Computed values

* HCHO* → HCO* + H* on Ru(0001) precovered with 2.9 PF3/nm², cell cross-section 1.02 nm^2: harmonic transition-state theory on rev-vdW-DF2 (remark: this method missed its lab check on clean surfaces' barriers; any barrier to entering the layer is left out) log10 of the probability of reaction per impinging gas molecule at 300 °C, provided the layer does not block it 0.0
* elementary step Rh(CH2CHCH2)3* → Rh(CH2CHCH2)2* + CH2CHCH2* over Rh(111) in the presence of 7.6 preadsorbed CO species per nm², cell cross-section 1.57 nm^2: harmonic transition-state theory on optB88-vdW//rev-vdW-DF2 (remark: the same calculation in rev-vdW-DF2 missed its lab check on clean surfaces' barriers; the path may rise further; any barrier to entering the layer is left out; only an estimate, as no saddle converged; may be too fast, as any rise to the separated fragments isn't counted) log10 of the probability of reaction per impinging gas molecule at 300 °C, provided the layer does not block it 0.0